{"compound": "Ni7PtGe8", "space_group": "P-1", "system": "(11-2) surface, no spin", "method": "r2SCAN meta-GGA", "work function [eV]": 4.96}